Calculated properties

- rhombohedral BiSb3STe5 (space group R3m): PBE+D3(BJ) lattice constant a 4.237 Å, lattice constant c 58.67 Å, density 6.795 g/cm³, mean distance to the nearest neighbour 2.986 Å
- hexagonal Hf9Mo4Ni (space group P63/mmc): DFT-PBE lattice constant a 8.677 Å, lattice constant c 8.439 Å
- trigonal Fe3Co4Ni2Si3 (space group P-3m1), ε_biax = +1% in the (0001) plane: DFT-PBE lattice constant a 4.013 Å, lattice constant c 9.699 Å, density 7.426 g/cm³, mean distance to the nearest neighbour 2.412 Å, shortest distance from Si to its first shell of neighbours 2.394 Å, longest distance from Si to its first shell of neighbours 2.831 Å
- monoclinic In2Ga3AlN6 (space group Cm), ε_biax = -3% in the (001) plane: DFT-PBEsol lattice constant a 11.70 Å, lattice constant b 3.176 Å, lattice constant c 8.029 Å, density 6.325 g/cm³, mean distance to the nearest neighbour 1.941 Å, shortest distance from Ga to its first shell of neighbours 1.921 Å